DFT-r2SCAN run on MgNi4Si (Cmmm, orthorhombic) finished: formation energy = -0.3 eV per atom
DFT-r2SCAN run on Fe2CoAs (F-43m, cubic) finished: largest atom-resolved magnetic moment = 2.93 μB, net magnetization = 1.51 T, abs(P(EF)) = 58 %, energy of the lowest non-ferromagnetic order relative to the ferromagnetic state = 150 meV per magnetic atom
DFT-PBE run on bct5 silicon finished: total magnetic moment per atom = 0.0 μB per atom
DFT-HSE06 run on B8Se12S3I6 (P63/m, hexagonal) finished: calculated direct gap Eg^dir = 2.14 eV
r2SCAN+rVV10 run on Sb2Te2S (Pm) finished: total magnetic moment per atom = 0.0 μB per atom
DFT-r2SCAN run on Pb2MgReO6 (Fm-3m, cubic) finished: total magnetic moment per atom = 0.1 μB per atom
r2SCAN+rVV10 run on Li4RuH6 (Im-3m, cubic) finished: calculated direct gap Eg^dir = 3.15 eV
r2SCAN+rVV10 run on W3Se4Br4 (P3m1) finished: total magnetic moment per atom = 0.0 μB per atom
DFT-HSE06 run on Na2LiBN2 (P42/mnm, tetragonal) finished: calculated bandgap energy = 2.4 eV
DFT-r2SCAN run on CsBSe3 (P21/c, monoclinic) finished: total magnetic moment per atom = 0.0 μB per atom
r2SCAN+rVV10 run on tetragonal RbCrF3 perovskite (I4/mcm, tetragonal) finished: formation energy = -2.9 eV per atom
DFT-r2SCAN run on FeO3F2 (P63/mmc, hexagonal) finished: cell volume per atom = 15 Å³ per atom